DFT results

LDA (VWN) gives Cr3Si-type Nb<sub>3</sub>Rh (+1.6% biaxial strain in the (001) plane) a density of states within about 0.2 eV of the Fermi energy of 0.800 states/eV per atom.

GGA-PBE gives heazlewoodite (Ni<sub>3</sub>S<sub>2</sub>) (+2.4% biaxial strain in the (11-20) plane) a density of states within about 0.2 eV of the Fermi energy of 0.456 states/eV per atom, an energy relative to the unstrained structure of 8.747 meV atom⁻¹ and a mean in-plane stress (negative in compression) of 4.281 GPa.

LDA predicts that MoReS<sub>4</sub> in P-6m2, hexagonal has a density of states within about 0.2 eV of the Fermi energy of 0.603 states/eV per atom.

GGA-PBE gives KGdIr<sub>2</sub>Se<sub>6</sub> in P4/mmm, tetragonal a density of states within about 0.2 eV of the Fermi energy of 0.814 states/eV per atom and a spin polarization near E<sub>F</sub> of -2.42 %.